Calculated properties

* α-quartz SiO2(0001) with 9.7 geminal silanols per nm², recoil ejection of O from the surface, kick along the outward normal to the O atom, which has 2 O-Si bonds to the surface and lies 1.51 Å below the highest atom, 1.44 nm² cell at 0 K, one trajectory after a recoil of 12.93 eV: r²SCAN molecular dynamics magnetic moment within the O's atomic spheres (at 4.45 fs) 0.00 μB, magnetic moment within the O's atomic spheres (at 9.51 fs) 0.00 μB, magnetic moment within the O's atomic spheres (at 15.72 fs) 0.50 μB, magnetic moment within the O's atomic spheres (at 22.21 fs) 1.04 μB, magnetic moment within the O's atomic spheres (at 31.15 fs) 1.15 μB, magnetic moment within the O's atomic spheres (at 43.15 fs) 1.27 μB